First-principles data

With r2SCAN, we obtain for ZnO (R3m) a lattice constant a of 3.231 Å, a lattice constant c of 39.17 Å, a density of 5.723 g/cm³ and a mean distance to the nearest neighbour of 1.971 Å. As measured, ZnO (zincite, P63mc) has a density of 5.67 g/cm³.
With PBEsol, we obtain for Y4BiP2Se (P2/m) a lowest optical phonon at the zone centre (negative if imaginary) of 81.56 cm⁻¹.